Calculated properties

Calculations on the (100) surface of Ti4Fe in I4/m (14.1 Å film) with MACE-MPA-0 (machine-learned potential) yield a surface energy per unit area of 2.18 J/m2. With r2SCAN, we obtain for Ni5Al3 (100) in Pbam, orthorhombic (t_film = 4.9 Å) a surface energy per unit area of 2.40 J/m2. Calculations on Ti3AuAl2 (100) in Cmmm, orthorhombic (t_film = 7.8 Å) with PET-MAD-S 1.6 (machine-learned potential) yield a surface energy per unit area of 1.92 J/m2. Calculations on YIrSi3 (100) in I4mm, tetragonal (t_film = 8.3 Å) with PBEsol yield a surface energy per unit area of 1.41 J/m2. With HISS, we obtain for Ru3RhAl4 (100) in I4/mmm, tetragonal (t_film = 4.2 Å) (remark: doubtful: it includes the strain energy of another functional's geometry) a surface energy per unit area of 2.71 J/m2. Calculations on the (10-10) surface of Mg3ZnAl3Ge2 in P-62m (11.7 Å film) with vdW-DF-cx (remark: doubtful: it includes the strain energy of another functional's geometry) yield a surface energy per unit area of 0.94 J/m2. With optB88-vdW, we obtain for the (101) surface of Li2O in P42/mnm (10.0 Å film) a surface energy per unit area of 1.02 J/m2. With r2SCAN, we obtain for the (110) surface of Sr3Ca4Zn in P4/mmm (13.7 Å film) a surface energy per unit area of 0.42 J/m2. With HSE06, we obtain for Y3Au2Ga (110) in P4/mmm, tetragonal (t_film = 5.0 Å) (remark: doubtful: it includes the strain energy of another functional's geometry) a surface energy per unit area of 1.10 J/m2. With HISS, we obtain for α-Mg2C3 (001) (t_film = 5.6 Å) (remark: doubtful: it includes the strain energy of another functional's geometry) a surface energy per unit area of 1.14 J/m2. With HSE06, we obtain for VMo3 (010) in Immm, orthorhombic (t_film = 10.9 Å) (remark: doubtful: it includes the strain energy of another functional's geometry) a surface energy per unit area of 3.26 J/m2. Calculations on the (100) surface of RaBe2P2 in I4/mmm (9.4 Å film) with PET-MAD-S 1.6 (machine-learned potential) yield a surface energy per unit area of 0.83 J/m2.